First-principles data

Calculations on the junction between In0.0625Al0.3125Ga0.625Sb and GaSb on InAs(001) with HSE06 + SOC yield a CBM of GaSb relative to In0.0625Al0.3125Ga0.625Sb of -0.237 eV, a VBM of In0.0625Al0.3125Ga0.625Sb relative to GaSb of -0.114 eV, a calculated band gap E_g of In0.0625Al0.3125Ga0.625Sb of 0.961 eV and a calculated band gap E_g of GaSb of 0.610 eV. Calculations on a PdS2/HfSSe heterobilayer with r2SCAN+rVV10 yield a binding energy between the layers of 14.85 meV/Å^2, a d_interlayer of 3.238 Å and an interface dipole of -0.066 eV. With r2SCAN with HSE06 band edges, we obtain for the VRh/Ge(110) interface (remark: this method failed its lab check) an n-type SBH of 0.56 eV and a p-type SBH of 0.09 eV. With DFT (r2SCAN), we obtain for aluminum contact on germanium, Al(001) on Ge(001), with interstitial hydrogen at the interface (at a coverage of 1.55 × 10¹⁴ atoms cm⁻²) (remark: an idealized interface; this method failed its lab check) a relative energy of an interstitial in bulk germanium (main interface site as zero) of 1.19 eV, an E_rel of the interface interstitial vs. the main interface site of 0.00 eV, a relative energy of the impurity substituting for Al at the interface, referenced to the main interface site of -0.07 eV and a relative energy of an interstitial in bulk aluminum (main interface site as zero) of 0.31 eV. Calculations on Ni(111) on NbSi2(11−21) (C40 structure) with r2SCAN+rVV10 yield a vertical distance across the interface of 1.78 Å. With DFT (r2SCAN), we obtain for the ErH2/ZnO(000-1) interface an interfacial energy of -5.98 J/m2. Calculations on Yb3Si5 on Ga2AsP(001) with r2SCAN with HSE06 band edges (remark: this method failed a lab check: a barrier's change between two contacts on one III–V crystal; this method failed a lab check: a barrier's change between two nitrides or other such compounds on Si or Ge) yield an n-type SBH of 0.70 eV and a p-type SBH of 1.10 eV. With r2SCAN+rVV10 with HSE06 band edges, we obtain for the Ag2GeO3(001) (P2_12_12_1)/TiS3(10-1) (P2_1/m) heterojunction a VBM of Ag2GeO3 relative to TiS3 of -0.51 eV and a CBM of Ag2GeO3 relative to TiS3 of -0.36 eV. With r2SCAN+rVV10 with HSE06 band edges, we obtain for TiAl3(001) (I4/mmm) on a CuGaO2(01-12) (R-3m) substrate (remark: this method failed a lab check: a barrier's change between two metals on one substrate) an n-type SBH of 1.19 eV and a p-type SBH of 1.25 eV. With r2SCAN+rVV10 with dielectric-dependent hybrid r2SCAN band edges, we obtain for the ZnSiAs2(100) (I-42d)/GaAs(100) (F-43m) heterojunction, coincidence cell 2 (remark: not checked against measurements) a VBM of ZnSiAs2 relative to GaAs of -0.13 eV and a CBM of ZnSiAs2 relative to GaAs of 0.30 eV. With r2SCAN with HSE06 band edges, we obtain for the a-ZrO2–largely disordered Ba3Ir interface, interfacial oxygen 2 nm⁻² (remark: a learned potential made the glass; doubtful) a p-type SBH of 4.411 eV. Calculations on P in place of Si at the interface of Mo(110) on 4H-SiC(0001) (1.22×10¹⁴ per cm²) with hybrid DFT (HSE06) (remark: a lone dopant may differ; an idealized interface; the same calculation in r2SCAN failed its lab check on Si and Ge) yield a change in n-type Schottky barrier height (doped − undoped) of -0.11 eV.